Simulation summary

C14N2H6SeS (P1, No. 1); r2SCAN+D3(BJ); cell volume per atom: 11.4 Å3/atom